[DFT-r2SCAN] amorphous InGaZnO4, In atom (bonded to 5 O; to 6 O without the defect; 3.43 Å from the defect) (the lower in coupling of 2 such) at interstitial H (charge -1; as a hydroxyl; nearest metals Zn at 2.4 Å, Zn at 2.4 Å, Zn at 2.4 Å, Zn at 2.9 Å and Zn at 3.0 Å) (remark: such values missed their lab check, which had only other elements; a learned potential made the glass; metals trap two of the electrons, and in HSE06 such forms are almost never as stable as charge +1; includes a lasting rearrangement of the glass; the sign means little, as η is near 1): quadrupole coupling C_Q of ¹¹⁵In = -121 MHz, field-gradient asymmetry η = 0.90
[HSE06 on r2SCAN geometries] a-InZnO (In:Zn = 5:1), In atom (bonded to 6 O; 3.87 Å from the defect) at an O vacancy holding one H (charge +1; as H on metal; the missing O was bonded to 4 In; nearest metals In at 2.2 Å, In at 2.3 Å, In at 2.5 Å, In at 2.7 Å and Zn at 2.9 Å) (remark: such values missed their lab check, which had only other elements; a learned potential made the glass; the sign means little, as η is near 1): quadrupole coupling C_Q of ¹¹⁵In = -231 MHz
[LAK on r2SCAN geometries] amorphous indium gallium zinc oxide with an atomic ratio of In:Ga:Zn = 4:2:3, In atom (bonded to 6 O; 3.71 Å from the defect) at an O vacancy holding two H (charge +2; as one H on metal and a hydroxyl; the missing O was bonded to 4 In; nearest metals In at 2.1 Å, In at 2.3 Å, In at 2.6 Å, In at 2.6 Å and In at 3.3 Å) (remark: such values missed their lab check, which had only other elements; a learned potential made the glass): quadrupole coupling C_Q of ¹¹⁵In = -259 MHz
[HSE06 on r2SCAN geometries] amorphous In-Zn oxide (In:Zn = 1:1), In atom (bonded to 5 O; 3.93 Å from the defect) at interstitial H (charge +1; as a hydroxyl; nearest metals Zn at 2.4 Å, Zn at 2.6 Å, In at 2.6 Å, In at 2.8 Å and In at 3.0 Å) (remark: such values missed their lab check, which had only other elements; a learned potential made the glass): quadrupole coupling C_Q of ¹¹⁵In = -440 MHz
[HSE06 on r2SCAN geometries] amorphous In-Ga-Zn oxide (In:Ga:Zn = 4:1:1), In atom (bonded to 5 O at 2.04 to 2.24 Å), defect-free, quenched sample 3 (remark: such values missed their lab check, which had only other elements; a learned potential made the glass): quadrupole coupling C_Q of ¹¹⁵In = 234 MHz
[LAK on r2SCAN geometries] In2O3 in the amorphous phase, In atom (bonded to 5 O at 2.10 to 2.20 Å), defect-free, quenched sample 2 (remark: such values missed their lab check, which had only other elements; a learned potential made the glass; the sign means little, as η is near 1): quadrupole coupling C_Q of ¹¹⁵In = 193 MHz
[HSE06 on r2SCAN geometries] amorphous indium gallium zinc oxide with an atomic ratio of In:Ga:Zn = 2:1:1, In atom (bonded to 6 O; 2.91 Å from the defect) at interstitial H (charge +1; as a hydroxyl; nearest metals Zn at 2.4 Å, In at 2.6 Å, Zn at 2.6 Å, Ga at 2.7 Å and In at 2.8 Å) (remark: such values missed their lab check, which had only other elements; a learned potential made the glass; includes a lasting rearrangement of the glass): quadrupole coupling C_Q of ¹¹⁵In = 266 MHz
[HSE06 on r2SCAN geometries] amorphous indium gallium zinc oxide with an atomic ratio of In:Ga:Zn = 2:2:1, In atom (bonded to 4 O at 2.05 to 2.20 Å), defect-free, quenched sample 7 (remark: such values missed their lab check, which had only other elements; a learned potential made the glass): quadrupole coupling C_Q of ¹¹⁵In = 317 MHz
[DFT-r2SCAN] amorphous indium gallium zinc oxide with an atomic ratio of In:Ga:Zn = 1:1:2, In atom (bonded to 5 O; 3.28 Å from the defect) at interstitial H (charge +1; as a hydroxyl; nearest metals Ga at 2.4 Å, Ga at 2.6 Å, In at 2.8 Å, Zn at 3.1 Å and In at 3.3 Å) (remark: such values missed their lab check, which had only other elements; a learned potential made the glass): quadrupole coupling C_Q of ¹¹⁵In = -126 MHz, field-gradient asymmetry η = 0.84
[LAK on r2SCAN geometries] amorphous In-Ga oxide (In:Ga = 3:1), In atom (with a share of the trapped electrons; neighbours O at 2.07, 2.22, 2.23 and 2.34 Å; H at 1.70 Å; nearest metal Ga at 2.88 Å; 1.7 Å from the defect) at an O vacancy holding one H (charge -1; as H on metal; the missing O was bonded to 4 In; nearest metals Ga at 1.6 Å, In at 2.2 Å, In at 2.3 Å, In at 2.6 Å and In at 3.7 Å) (remark: such values missed their lab check, which had only other elements; a learned potential made the glass; it may ionize in a larger cell; metals trap two of the electrons, and in HSE06 such forms are almost never as stable as charge +1): quadrupole coupling C_Q of ¹¹⁵In = -495 MHz, field-gradient asymmetry η = 0.45
[DFT-r2SCAN] amorphous indium gallium zinc oxide with an atomic ratio of In:Ga:Zn = 3:1:2, In atom (bonded to 5 O at 2.06 to 2.29 Å), defect-free, quenched sample 1 (remark: such values missed their lab check, which had only other elements; a learned potential made the glass): quadrupole coupling C_Q of ¹¹⁵In = -240 MHz, field-gradient asymmetry η = 0.29
[r2SCAN with semicore states] amorphous In-Ga-Zn oxide (In:Ga:Zn = 3:1:1), In atom (bonded to 5 O at 2.07 to 2.26 Å), defect-free, quenched sample 4 (remark: such values missed their lab check, which had only other elements; a learned potential made the glass): quadrupole coupling C_Q of ¹¹⁵In = -165 MHz